DFT results

crystal, system, method, remark, result
"In–Xe pair (neutral atoms, isolated)", "spin-polarized (unrestricted), lowest state found", scalar-relativistic LDA, unlike r2SCAN's, number of spin-up minus spin-down electrons with the atoms 0.7 Å apart 1
"Kr–Ru pair (neutral atoms, isolated)", "spin-polarized (unrestricted), lowest state found", scalar-relativistic r2SCAN, "the basis may hold a barely bound electron too tightly; spin-contaminated, so the true ground state's may differ", number of spin-up minus spin-down electrons with the atoms 0.35 Å apart 0.00
an isolated pair of neutral Xe and La atoms, "lowest electronic state found, spin-unrestricted", scalar-relativistic ωB97M-V, unlike r2SCAN's, number of spin-up minus spin-down electrons with the atoms 0.9 Å apart 1; number of spin-up minus spin-down electrons with the atoms 1.4 Å apart 1; number of spin-up minus spin-down electrons with the atoms 1.5 Å apart 3; number of spin-up minus spin-down electrons with the atoms 3 Å apart 1; number of spin-up minus spin-down electrons with the atoms 3.25 Å apart 1; number of spin-up minus spin-down electrons with the atoms 3.5 Å apart 1
"Sb–Ir pair (neutral atoms, isolated)", "spin-polarized (unrestricted), lowest state found", scalar-relativistic Hartree-Fock, unlike r2SCAN's, number of spin-up minus spin-down electrons with the atoms 0.45 Å apart 2; number of spin-up minus spin-down electrons with the atoms 0.6 Å apart 2; number of spin-up minus spin-down electrons with the atoms 1.4 Å apart 2; number of spin-up minus spin-down electrons with the atoms 2 Å apart 2; number of spin-up minus spin-down electrons with the atoms 2.2 Å apart 4
"N–Cl pair (neutral atoms, isolated)", "spin-polarized (unrestricted), lowest state found", scalar-relativistic r2SCAN, -, number of spin-up minus spin-down electrons with the atoms 0.8 Å apart 2; number of spin-up minus spin-down electrons with the atoms 0.9 Å apart 2; number of spin-up minus spin-down electrons with the atoms 1 Å apart 2; number of spin-up minus spin-down electrons with the atoms 1.1 Å apart 2; number of spin-up minus spin-down electrons with the atoms 1.2 Å apart 2; number of spin-up minus spin-down electrons with the atoms 1.3 Å apart 2
"Zn–Tc pair (neutral atoms, isolated)", "spin-polarized (unrestricted), lowest state found", scalar-relativistic r2SCAN, -, number of spin-up minus spin-down electrons with the atoms 0.3 Å apart 1; number of spin-up minus spin-down electrons with the atoms 0.35 Å apart 1; number of spin-up minus spin-down electrons with the atoms 0.4 Å apart 1; number of spin-up minus spin-down electrons with the atoms 0.45 Å apart 1; number of spin-up minus spin-down electrons with the atoms 0.5 Å apart 1; number of spin-up minus spin-down electrons with the atoms 0.6 Å apart 1
"Be–Na pair (neutral atoms, isolated)", "spin-polarized (unrestricted), lowest state found", scalar-relativistic PBE0, unlike r2SCAN's, number of spin-up minus spin-down electrons with the atoms 0.125 Å apart 1
Ca + Ca system (two neutral atoms in free space), "spin-polarized (unrestricted), lowest state found", scalar-relativistic LDA, unlike r2SCAN's, number of spin-up minus spin-down electrons with the atoms 0.25 Å apart 0.00; number of spin-up minus spin-down electrons with the atoms 0.35 Å apart 0.00; number of spin-up minus spin-down electrons with the atoms 0.5 Å apart 2; number of spin-up minus spin-down electrons with the atoms 2.8 Å apart 2; number of spin-up minus spin-down electrons with the atoms 3 Å apart 2